Simulation summary

Compound, Case, Functional, Remark, Result
"aniline adsorbed on zinc-blende ZnS(110), with one H2S for each top Zn, a third of them split into SH and H", "adsorbed without dissociation, 0.82/nm²", ωB97M-V//r2SCAN+rVV10, "not checked against measurements; at best metastable, as a reacted form is lower in r2SCAN+rVV10", adsorption energy E_ads (negative = exothermic) -0.68 eV
NH3 adsorbed on Ir(111) precovered with 1.9 (Cp) per nm², 1.61 nm² cell, r2SCAN+rVV10//rev-vdW-DF2, the same calculation in rev-vdW-DF2 missed its lab check on clean surfaces; the layer has a lower arrangement that the search missed, E_ads (negative if bound) -1.13 eV
H2 adsorbed on the (0001) surface of ruthenium precovered with 1.9 hfac per nm², "1.59 nm² cell, hfac: hexafluoroacetylacetonate", r2SCAN+rVV10//rev-vdW-DF2, the same calculation in rev-vdW-DF2 missed its lab check on clean surfaces, E_ads (negative if bound) -0.74 eV
"SiHCl3 adsorbed on the Br-precovered (6.5 nm⁻²), Si-terminated (112) surface of tetragonal MoSi2", lateral cell area: 1.24 nm², RPBE//rev-vdW-DF2, the same calculation in rev-vdW-DF2 missed its lab check on clean surfaces; the surface itself rearranges; the layer rearranges into a lower form than its reference, E_ads (negative if bound) 0.18 eV; adsorption energy penalty vs. the clean surface (positive = weaker binding) -0.05 eV
"Zr(NEtMe)4 adsorbed on Si(100)-(2×1), with one NH2 and one H on each dimer, and every NH2 on the same side of the row", "adsorbed without dissociation, 0.42/nm²", rev-vdW-DF2//r2SCAN+rVV10, not checked against measurements, adsorption energy E_ads (negative = exothermic) -0.81 eV
Ni(EtCp)2 adsorbed on Ni/Si-terminated NiSi(111) precovered with 2.6 N(CH3)2 per nm², lateral cell area: 1.54 nm², optB88-vdW//rev-vdW-DF2, the same calculation in rev-vdW-DF2 missed its lab check on clean surfaces, E_ads (negative if bound) -1.81 eV; adsorption energy penalty vs. the clean surface (positive = weaker binding) 0.41 eV
Al(CH3)3 on Rh(111) in the presence of preadsorbed acac (1.9 ligands/nm²), "1.57 nm² cell, acac: acetylacetonate", optB88-vdW//rev-vdW-DF2, the same calculation in rev-vdW-DF2 missed its lab check on clean surfaces; an adsorbed state may be short-lived, E_ads (negative if bound) -1.90 eV
"(2,4-dimethylpentadienyl)(ethylcyclopentadienyl)ruthenium adsorbed on bare W(110)", "adsorbed without dissociation, 0.88/nm²", r2SCAN+rVV10, "this method missed its lab check; partly dissociated, with a bond stretched by over 18%", adsorption energy E_ads (negative = exothermic) -4.55 eV